Q: What does r2SCAN give for vacancy-mediated migration of Os in Ti5Si3 (titanium silicide) (space group P6_3/mcm) (substitutional on the Ti site, paired with a Ti vacancy, chemical potentials limited by the elemental phases or spontaneous vacancy formation, competing compounds neglected) (remark: this method missed its lab check; diffusion in real samples may be far faster)?
A: The activation energy of diffusion with equilibrium vacancies, Ti-rich is 6.12 eV and the activation energy of diffusion with equilibrium vacancies, Si-rich is 4.81 eV.

Task: estimate the RPBE on r2SCAN geometries result for Bi migration by the vacancy mechanism in NiAl (space group Pm-3m) (starting from Bi on Ni's site and a vacancy of Ni, whose lowest pair has Bi moved to Al's site, rich limits set by the pure elements or spontaneous vacancies, ignoring other compounds) (remark: the same calculation in r2SCAN missed its lab check; may not be converged with the cell's size; an upper bound; diffusion in real samples may be far faster).
Answer: activation energy of diffusion with equilibrium vacancies, Ni-rich 2.64 eV and activation energy of diffusion with equilibrium vacancies, Al-rich 1.60 eV